{"formula": "N-covered Al(111) at a coverage of 4.8 N atoms/nm², starting from the clean surface", "case": "removal of one surface atom as Al(g), 0.83 nm^2 surface supercell", "xc": "rev-vdW-DF2//r2SCAN+rVV10", "remark": "not checked against measurements; a rebuilt layer, which a real surface needn't reach; an upper bound", "E_rem, lowest value among the sites found, any ligands sourced from the surface [eV]": 3.95}
{"formula": "OH-terminated MgO(111) (initial bridging hydroxyl density 13.1 nm⁻²) with HF adsorbed at a coverage of 8.7 nm⁻²", "case": "removal of one surface atom as H2O(g), 0.92 nm^2 surface supercell", "xc": "RPBE//r2SCAN+rVV10", "remark": "not checked against measurements; a rebuilt layer, which a real surface needn't reach; an upper bound", "E_rem, lowest value among the sites found, any ligands sourced from the surface [eV]": 0.68}
{"formula": "4H-SiC(0001), with one H on each top Si atom, after adsorbing 4.1 H per nm²", "case": "removal of one surface atom as CH4(g), 0.98 nm^2 surface supercell", "xc": "r2SCAN+rVV10", "remark": "not checked against measurements; a rebuilt layer, which a real surface needn't reach; an upper bound; on the hexagonally stacked one of this polytype's two terraces", "E_rem, lowest value among the sites found, any ligands sourced from the surface [eV]": 1.81}
{"formula": "initially bare amorphous HfO2, after adsorbing 10.0 HBr per nm²", "case": "removal of one surface atom as H2O(g), 1.20 nm² cell", "xc": "RPBE//r2SCAN+rVV10", "remark": "not checked against measurements; a rebuilt layer, which a real surface needn't reach; an upper bound; one patch of a glass that a learned potential made", "E_rem, lowest value among the sites found, any ligands sourced from the surface [eV]": 0.88}
{"formula": "initially bare rutile TiO2(110), after adsorbing 5.2 HF per nm²", "case": "removal of one surface atom as H2O(g), 1.15 nm² cell", "xc": "rev-vdW-DF2//r2SCAN+rVV10", "remark": "not checked against measurements; a rebuilt layer, which a real surface needn't reach; an upper bound; sensitive to the slab's thickness", "E_rem, lowest value among the sites found, any ligands sourced from the surface [eV]": 1.03}
{"formula": "β-Si3N4 (0001) facet capped with 6.0 F and 6.0 NH per nm² and further modified by swapping out single N atoms for 3 F each at a density of 0.7 swaps per nm²", "case": "removal of one surface atom as SiF4(g), 1.50 nm^2 surface supercell", "xc": "rev-vdW-DF2//r2SCAN+rVV10", "remark": "not checked against measurements; a rebuilt layer, which a real surface needn't reach; an upper bound", "E_rem, lowest value among the sites found, any ligands sourced from the surface [eV]": 3.81}
{"formula": "dimer-reconstructed Si(100)-(2×1) surface, each dimer atom capped by one H, after uptake of 5.1 HF nm⁻²", "case": "removal of one surface atom as SiF4(g), 1.18 nm^2 surface supercell", "xc": "HSE06//r2SCAN+rVV10", "remark": "not checked against measurements; a rebuilt layer, which a real surface needn't reach; an upper bound", "E_rem, lowest value among the sites found, any ligands sourced from the surface [eV]": 0.68}
{"formula": "O-covered Cu(111) at a coverage of 9.1 O atoms/nm², starting from the clean surface", "case": "removal of one surface atom as CuO(g), 0.66 nm^2 surface supercell", "xc": "r2SCAN+rVV10", "remark": "not checked against measurements; a rebuilt layer, which a real surface needn't reach; an upper bound", "E_rem, lowest value among the sites found, any ligands sourced from the surface [eV]": 5.42}
{"formula": "Si0.5Ge0.5(100)-(2×1), with one Cl on each dimer atom, after replacing 6.5 Cl per nm² by F", "case": "removal of one surface atom as GeF4(g), 1.23 nm^2 surface supercell", "xc": "RPBE//r2SCAN+rVV10", "remark": "not checked against measurements; a rebuilt layer, which a real surface needn't reach; an upper bound; one random arrangement of the alloy", "E_rem, lowest value among the sites found, any ligands sourced from the surface [eV]": 5.18}
{"formula": "initially bare GaAs(110), after adsorbing 4.4 Cl per nm²", "case": "removal of one surface atom as GaCl(g), 1.35 nm² cell", "xc": "RPBE//r2SCAN+rVV10", "remark": "not checked against measurements; a rebuilt layer, which a real surface needn't reach; an upper bound", "E_rem, lowest value among the sites found, any ligands sourced from the surface [eV]": 1.92}
{"formula": "O-covered Ru(0001) at a coverage of 15.9 O atoms/nm², starting from the clean surface", "case": "removal of one surface atom as RuO3(g), 0.76 nm^2 surface supercell", "xc": "rev-vdW-DF2//r2SCAN+rVV10", "remark": "not checked against measurements; an upper bound", "E_rem, lowest value among the sites found, any ligands sourced from the surface [eV]": 5.25}
{"formula": "bromine-modified amorphous InGaZnO4 (bare starting surface, 3.4 substitutions/nm², each replacing one O with 2 Br)", "case": "removal of one surface atom as InBr3(g), 1.16 nm^2 surface supercell", "xc": "RPBE//r2SCAN+rVV10", "remark": "not checked against measurements; a rebuilt layer, which a real surface needn't reach; an upper bound; one patch of a glass that a learned potential made", "E_rem, lowest value among the sites found, any ligands sourced from the surface [eV]": 1.65}
{"formula": "H-covered Ni(100) at a coverage of 12.5 H atoms/nm², starting from the clean surface", "case": "removal of one surface atom as Ni(g), 0.96 nm^2 surface supercell", "xc": "r2SCAN+rVV10", "remark": "not checked against measurements; an upper bound", "E_rem, lowest value among the sites found, any ligands sourced from the surface [eV]": 5.51}
{"formula": "Ag(111) at zero adsorbate coverage", "case": "removal of one surface atom as Ag(g), 0.86 nm^2 surface supercell", "xc": "r2SCAN+rVV10", "remark": "not checked against measurements; an upper bound", "E_rem, lowest value among the sites found, any ligands sourced from the surface [eV]": 3.88}
{"formula": "fluorinated α-Al2O3 (0001) slab, 15.3 bridging F per nm², 1.5 O per nm² replaced by 2 F each", "case": "removal of one surface atom as AlF3(g), 1.37 nm^2 surface supercell", "xc": "HSE06//r2SCAN+rVV10", "remark": "not checked against measurements; a rebuilt layer, which a real surface needn't reach; an upper bound", "E_rem, lowest value among the sites found, any ligands sourced from the surface [eV]": 2.73}
{"formula": "initially clean TiN(100) with 11.2 nm⁻² of N replaced, each by 2 O", "case": "removal of one surface atom as NO(g), 0.71 nm^2 surface supercell", "xc": "r2SCAN+rVV10", "remark": "not checked against measurements; a rebuilt layer, which a real surface needn't reach; an upper bound; r2SCAN+rVV10's magnetism here may be an artefact", "E_rem, lowest value among the sites found, any ligands sourced from the surface [eV]": 9.97}
{"formula": "Br-covered Au(100) at a coverage of 0.7 Br atoms/nm², starting from the clean surface", "case": "removal of one surface atom as Au(g), 1.34 nm^2 surface supercell", "xc": "r2SCAN+rVV10", "remark": "not checked against measurements; an upper bound", "E_rem, lowest value among the sites found, any ligands sourced from the surface [eV]": 4.14}
{"formula": "hydroxylated β-Ga2O3(010) (initially 5.8 terminal and 5.8 bridging OH/nm²) with 5.8 OH/nm² replaced by F", "case": "removal of one surface atom as GaF3(g), 1.37 nm^2 surface supercell", "xc": "HSE06//r2SCAN+rVV10", "remark": "not checked against measurements; an upper bound", "E_rem, lowest value among the sites found, any ligands sourced from the surface [eV]": 4.42}
{"formula": "initially clean Ge(100)-p(2×2) with buckled dimers after adsorption of 6.3 Cl atoms per nm²", "case": "removal of one surface atom as GeCl2(g), 1.28 nm^2 surface supercell", "xc": "HSE06//r2SCAN+rVV10", "remark": "not checked against measurements; an upper bound", "E_rem, lowest value among the sites found, any ligands sourced from the surface [eV]": 3.20}
{"formula": "F-covered Mo(110) at a coverage of 21.5 F atoms/nm², starting from the clean surface", "case": "removal of one surface atom as MoF6(g), 0.84 nm^2 surface supercell", "xc": "r2SCAN+rVV10", "remark": "not checked against measurements; a rebuilt layer, which a real surface needn't reach; an upper bound", "E_rem, lowest value among the sites found, any ligands sourced from the surface [eV]": 0.87}
{"formula": "Br-covered Pt(111) at a coverage of 5.0 Br atoms/nm², starting from the clean surface", "case": "removal of one surface atom as Pt(g), 0.80 nm^2 surface supercell", "xc": "RPBE//r2SCAN+rVV10", "remark": "not checked against measurements; an upper bound", "E_rem, lowest value among the sites found, any ligands sourced from the surface [eV]": 4.92}
{"formula": "I-covered Ir(111) at a coverage of 5.2 I atoms/nm², starting from the clean surface", "case": "removal of one surface atom as Ir(g), 0.76 nm^2 surface supercell", "xc": "rev-vdW-DF2//r2SCAN+rVV10", "remark": "not checked against measurements; an upper bound", "E_rem, lowest value among the sites found, any ligands sourced from the surface [eV]": 8.54}
{"formula": "InP(110) slab, initially bare, with Cl surface coverage of 4.1 atoms per square nanometre", "case": "removal of one surface atom as InCl3(g), 1.47 nm^2 surface supercell", "xc": "rev-vdW-DF2//r2SCAN+rVV10", "remark": "not checked against measurements; a rebuilt layer, which a real surface needn't reach; an upper bound", "E_rem, lowest value among the sites found, any ligands sourced from the surface [eV]": 3.65}
{"formula": "previously adsorbate-free (10-10) face of AlN loaded with 9.7 HCl per square nanometer", "case": "removal of one surface atom as AlCl3(g), 0.93 nm^2 surface supercell", "xc": "RPBE//r2SCAN+rVV10", "remark": "not checked against measurements; a rebuilt layer, which a real surface needn't reach; an upper bound", "E_rem, lowest value among the sites found, any ligands sourced from the surface [eV]": 0.05}